Q: What does GGA-PBEsol give for hexagonal Zr$_3$N (P6$_3$22)?
A: The second-order elastic constant C$_{44}$ is 64.06 GPa, the VRH Poisson's ratio is 0.307, the polycrystalline P-wave velocity is 5.808 km/s, the transverse acoustic velocity v$_T$ in polycrystalline form is 3.065 km/s and the Debye temperature from elastic constants is 391.1 K.

Q: What does PET-OMAD-S (machine-learned potential) give for trigonal KHgTlCl$_6$ (P312)?
A: The second-order elastic constant C$_{44}$ is 4.72 GPa, the VRH Poisson's ratio is 0.399, the polycrystalline P-wave velocity is 2.139 km/s, the transverse acoustic velocity v$_T$ in polycrystalline form is 0.878 km/s and the Debye temperature from elastic constants is 94.95 K.

Q: What does PET-OMat-S (machine-learned potential) give for Sc5Co4Ge (P4/mmm)?
A: The second-order elastic constant C$_{44}$ is 52.63 GPa, the VRH Poisson's ratio is 0.322, the polycrystalline P-wave velocity is 5.407 km/s, the transverse acoustic velocity v$_T$ in polycrystalline form is 2.769 km/s and the Debye temperature from elastic constants is 366.4 K.

Task: estimate the MACE-MPA-0 (machine-learned potential) result for rhombohedral dysprosium oxide fluoride (R$\bar{3}$m).
Answer: second-order elastic constant C$_{44}$ 88.51 GPa, VRH Poisson's ratio 0.293, polycrystalline P-wave velocity 5.461 km/s, transverse acoustic velocity v$_T$ in polycrystalline form 2.956 km/s and Debye temperature from elastic constants 412.7 K

Task: estimate the MACE-MPA-0 (machine-learned potential) result for hexagonal UPt$_4$B (P6/mmm).
Answer: second-order elastic constant C$_{44}$ 45.26 GPa, VRH Poisson's ratio 0.364, polycrystalline P-wave velocity 4.014 km/s, transverse acoustic velocity v$_T$ in polycrystalline form 1.854 km/s and Debye temperature from elastic constants 244.4 K

Task: estimate the GGA-PBEsol result for tetragonal Na$_2$TlAsO$_4$ (I$\bar{4}$2m) (lattice parameters set to Na$_2$TlPO$_4$ values).
Answer: second-order elastic constant C$_{44}$ -78.65 GPa

Q: What does PET-MAD-S 1.6 (machine-learned potential) give for tetragonal CdBeTiSe$_4$ (I$\bar{4}$)?
A: The second-order elastic constant C$_{44}$ is 22.42 GPa, the VRH Poisson's ratio is 0.297, the polycrystalline P-wave velocity is 3.496 km/s, the transverse acoustic velocity v$_T$ in polycrystalline form is 1.879 km/s and the Debye temperature from elastic constants is 212.4 K.

Task: estimate the PET-OMat-S (machine-learned potential) result for tetragonal ScPdNS (P4/mmm).
Answer: second-order elastic constant C$_{44}$ 24.48 GPa and VRH Poisson's ratio 0.322